Simulation summary

| Compound | Space group | Method | Remark | Result |
|---|---|---|---|---|
| iodyl fluoride | C2 | r2SCAN | - | formation energy per atom -0.58 eV per atom |
| TiCuSb | P63/mmc | r2SCAN | - | formation energy per atom -0.20 eV per atom |
| silicon dichloride | Pnma | r2SCAN+rVV10 | - | crystal density 2.02 g/cc; energy above the convex hull of competing phases 75 meV atom⁻¹; atomization energy per atom 3.66 eV per atom |
| Ir2ZnAl | Fm-3m | r2SCAN | - | formation energy per atom -0.67 eV per atom |
| Sr2CoSbO6 | I4/mmm | r2SCAN+U | - | crystal density 6.05 g/cc |
| HfSeCl2 | Immm | r2SCAN+D4 | - | formation energy per atom -1.71 eV per atom |
| Li2Ni2TiO5 | C2/m | r2SCAN | - | largest local moment 1.62 Bohr magnetons; μ0M 0.00 T; energy by which FM order is favored over the best competing order -3 meV per magnetic atom |
| BaLaAu2Sb2 | P-3m1 | linear response in PBEsol | - | electron-phonon coupling constant 0.59 |
| MgSn(BO3)2 | R-3 | r2SCAN | - | crystal density 4.52 g/cc; energy above the convex hull of competing phases -30 meV atom⁻¹; atomization energy per atom 5.96 eV per atom |
| BaPbS2 | R-3m | r2SCAN+rVV10 | - | mean effective mass m* of the heavier charge carrier 0.70 m₀ |
| lead(II) oxide | Pnma | r2SCAN+rVV10 | without LO-TO splitting | highest Γ-point phonon frequency 532 1/cm |
| LiCr2SbO6 | R3 | r2SCAN+U | - | formation energy per atom -2.11 eV per atom |